DFT results

- VSiC2 [R3m]: PBEsol+DMFT maximum dynamically screened moment of a d shell in the paramagnetic state 0.206 Bohr magnetons, maximum instantaneous local moment of a d shell 1.698 Bohr magnetons, quasiparticle mass renormalisation 1.198